First-principles data

| formula | space group | system | method | remark | magnetization M [Bohr magnetons per atom] |
|---|---|---|---|---|---|
| VNb2Se4 | C2/m | (010) slab, t_film = 3.4 Å | DFT (PBEsol) | not the ground state | 0.40 |
| Ni7Pt2FeMn | Cm | - | DFT-LDA | - | 1.00 |
| MnMgF4 | C2/c | (110) slab, t_film = 9.2 Å | WC | - | 0.83 |
| Au4MnY | P4/mmm | (110) slab, t_film = 10.0 Å | DFT-LDA | - | 0.69 |
| Ti2MnS4 | C2/m | - | DFT (PBEsol) | - | 0.46 |
| YCu2O4 | I41/a | - | r2SCAN meta-GGA | - | 0.14 |
| ZnAl2GaCo3 | C2/m | - | r2SCAN meta-GGA | doubtful | 0.08 |
| MnTlCl3 | Pnma | (001) slab, t_film = 14.4 Å | DFT (PBEsol) | - | 1.00 |